First-principles data

We ran DFT-r2SCAN on Cr2ReO6 (space group P-31m) and found that its shear modulus μ is 143 GPa and its modulus of elasticity is 362 GPa.
When ScSi2O4(OH)3 (space group P1) is calculated with r²SCAN+rVV10, the computed Eg^dir is 5.86 eV.
When ReF3 (space group Pm-3m) is calculated with r²SCAN+rVV10, the atomic volume is 16 A^3/atom.
When Li2Cu3Al (space group R-3m) is calculated with DFT-r2SCAN, the mass per unit volume is 4.56 g/cc, the atomisation energy per atom is 3.21 eV per atom and the D(EF) is 0.31 per eV per atom.
When Re2Be3B (space group P63/mmc) is calculated with DFT-r2SCAN, the shear modulus μ is 166.4 GPa and the modulus of elasticity is 418 GPa.
When NbMoO5 (space group P-1) is calculated with DFT-r2SCAN, the ΔEf is -2.5 eV per atom.
When VWB (space group Pnma) is calculated with DFT-r2SCAN, the shear modulus μ is 201.2 GPa and the modulus of elasticity is 495 GPa.
We ran DFT-r2SCAN on Fe2CoRhIr2 (space group P-3m1) and found that its maximum local magnetic moment is 3.36 μ_B, its μ_0M_s is 1.73 T, its absolute spin polarisation at the Fermi level is 70 % and its magnetic energy difference ΔE = E_other − EFM (lowest-energy other order) is 21 meV per magnetic atom.
When SbICl2 (space group P21/m) is calculated with rev-vdW-DF2, the ΔEf is -0.8 eV per atom.
When Rb2NiP2 (space group I4/m) is calculated with DFT-r2SCAN, the ΔEf is -0.4 eV per atom.
We ran r²SCAN+U+rVV10 on Mn4AsCl5 (space group P-1) and found that its maximum local magnetic moment is 4.45 μ_B, its μ_0M_s is 0.00 T and its magnetic energy difference ΔE = E_other − EFM (lowest-energy other order) is -45.2 meV per magnetic atom.
When Li5SiP3 (space group Imm2) is calculated with LAK, the mass per unit volume is 1.80 g/cc and the energy relative to competing phases is 8 meV per atom.
When Sc3Os3BeSi2 (space group P-62m) is calculated with DFT-r2SCAN, the atomic volume is 15 A^3/atom.
We ran DFT-r2SCAN on Fe(OH)2F (space group Cm) and found that its computed Eg^dir is 2.02 eV.
When Li4TiO4 (space group P4/nmm) is calculated with DFT-HSE06, the ΔEf is -2.3 eV per atom.
When Rh3HgPbS2 (space group R-3m) is calculated with DFT-r2SCAN, the computed band gap is 0.0 eV.
When Li3TlO2 (space group P21/m) is calculated with r²SCANh, the net magnetization is 0.0 μ_B/atom.
We ran DFT-r2SCAN on Ba2HfO4 (space group I4/mmm) and found that its high-frequency relative permittivity is 4.07, its min ω_opt(Γ) is 86 cm-1 and its ω_max(Γ) with LO–TO splitting is 640 cm-1.
When LiV2CrH6 (space group C2/m) (NSP calculation) is calculated with DFT-r2SCAN, the atomic volume is 7 A^3/atom.
When ErMo2GaAl3 (space group Fmm2) is calculated with DFT-r2SCAN, the atomic volume is 17 A^3/atom.
When K2CuOsO6 (space group I4/mmm) is calculated with DFT-r2SCAN, the ΔEf is -1.3 eV per atom.
When AlHTe (space group Immm) is calculated with DFT-r2SCAN, the net magnetization is 0.0 μ_B/atom.
We ran DFT-HSE06 on KAu3Se2 (space group P-3m1) and found that its computed band gap is 1.6 eV.
We ran DFT-r2SCAN on Tl2SbAsO6 (space group P-31c) and found that its valence-band-edge weight projected onto thallium s orbitals is 51 %.